Calculated properties

| crystal | symmetry | system | functional | remark | result |
|---|---|---|---|---|---|
| fluorinated cubic In$_2$O$_3$(111) (bixbyite structure, θ_F = 10.1 nm⁻²) | - | surface In atom (bonded to 4 F and 2 O; 1.3 Å below the surface's top heavy atom) | r²SCAN on r²SCAN+rVV10 geometries | one of several forms of this termination | Bader charge of In (ground state) 2.08 e; Bader charge of In (with the core hole, counting its charge) 2.53 e |
| InGaZnO$_4$ | P2/m | zinc-on-indium antisite, Ga and Zn ordered in rows, charge -1, on the In site with 6 O at 2.15 to 2.21 Å, atom: In with 6 O at 2.16 to 2.24 Å, 3.2 Å from the defect | r²SCAN | - | Bader charge of In (ground state) 1.94 e; change in the Bader charge of In (from the perfect crystal) 0.00 e |